DFT results

Crystal & System & Functional & Remark & Result \\
\hline
H-terminated Ge(110) surface, one H atop each top Ge atom, after Br substitution of 8.8 H nm⁻² & surface unit cell of 1.36 nm² & r2SCAN+rVV10 & a rebuilt layer, which a real surface needn't reach & q_Br from Bader charge analysis, averaged over added Br with 1 Ge in the first coordination shell -0.42 e; mean Br-Ge bond length for added Br bonded to 1 Ge 2.313 Å \\
TiO$_{2}$-terminated tetragonal SrTiO$_{3}$ (001), bare before modification, with 9.9 O/nm² substituted by 2 F each & surface unit cell of 1.21 nm² & r2SCAN+rVV10 & a rebuilt layer, which a real surface needn't reach; the slab may be too thin & mean Bader charge (added F bonded to 2 Sr and 1 Ti, with at least one of those over 0.6 Å above it) -0.76 e; mean F-Ti bond length (added F bonded to 2 Sr and 1 Ti, with at least one of those over 0.6 Å above it) 1.912 Å; mean F-Sr bond length (added F bonded to 2 Sr and 1 Ti, with at least one of those over 0.6 Å above it) 2.569 Å \\
GaAs(110) (initially clean) + 6.7 HBr(ads) per nm² & surface unit cell of 1.35 nm² & r2SCAN+rVV10 & a rebuilt layer, which a real surface needn't reach & q_H from Bader charge analysis, averaged over added H with 1 As in the first coordination shell -0.17 e; mean H-As bond length for added H bonded to 1 As 1.500 Å \\